La2Ni2In [No. 127], +3.6% (100) biaxial strain, out-of-plane dimension fixed / LDA / mean density of states in a window of roughly ±0.2 eV centred on EF: 0.733 states/eV per atom / energy relative to the unstrained structure: 27.06 meV/atom / average in-plane stress (tensile positive): 5.170 GPa
Ca2Pt2GaSn3 [No. 8], under 1.5 GPa / r²SCAN+SOC / mean density of states in a window of roughly ±0.2 eV centred on EF: 0.281 states/eV per atom